Calculations on Lu3TeS2 (P-3m1) with r2SCAN+SOC yield an atomic volume of 22 A^3/atom.
Calculations on V2HfN (P4/nmm) with PBEsol yield a room-temperature resistivity of 48 μΩ·cm.